Computed values

cinnabar-type HgTe, +3.6% shear strain between [11-20] and [0001]
functional: TASK
calculated band gap: 1.32 eV
expt.: unstrained HgTe (phase not stated): band gap 0.0 eV (zero-gap material)

Ba5In (space group P4/mmm), +1.2% biaxial strain in the (100) plane
functional: GGA-PBEsol
remark: without LO-TO splitting
highest zone-center phonon: 85 cm-1